Simulation summary

We ran HSE06+D3 on Zn4TeSe3 (Pmm2) and found that its computed min. direct gap is 2.08 eV, its computed electronic band gap Eg with SOC included is 1.95 eV, its crystallographic density Dx is 5.54 g/cm³ and its energy above the convex hull of competing phases is 15 meV/atom. We ran HSE on As1 Be2 Ge2 P3 (C2) and found that its computed min. direct gap is 1.79 eV and its computed electronic band gap Eg with SOC included is 1.42 eV.